We ran DFT-r2SCAN on ordered Cd₀.₅Zn₀.₅S₀.₇₅Se₀.₂₅ (P3m1) and found that its compression modulus is 63 GPa.
When GeSi₂O₆ (C2) (+2% uniaxial strain along [100]) is calculated with DFT-PBE, the atomic volume is 14 Å³ per atom.
When As₂YB₃N₆ (P3m1) (at 8 GPa) is calculated with GFN1-xTB (tight binding) (remark: doubtful: it relaxed to a cell whose proportions differ from the given one's by over 8%), the density of states within about 0.4 eV of the Fermi energy is 0.448 states/eV per atom.
When CO2 (C2) is calculated with mBJ, the computed band gap E_g is 9.7 eV.